Calculated properties

Within r2SCAN molecular dynamics, the recoil ejection of Br from the surface of H-passivated Si(100)-2×1 (one H on every dimer atom) after H-to-Br exchange at an areal density of 6.8 nm⁻² (kick along the outward normal to the Br atom, which has 1 Br-Si bond to the surface and is outermost, 1.18 nm² cell at 0 K, one trajectory after a recoil of 4.862 eV) is found to have a kinetic energy of the Br along the normal (at 16.17 fs) of 3.98 eV, a kinetic energy of the Br along the normal (at 34.9 fs) of 2.75 eV, a kinetic energy of the Br along the normal (at 53.61 fs) of 1.83 eV, a kinetic energy of the Br along the normal (at 81.43 fs) of 0.97 eV and a kinetic energy of the Br along the normal (at 121.18 fs) of 0.59 eV.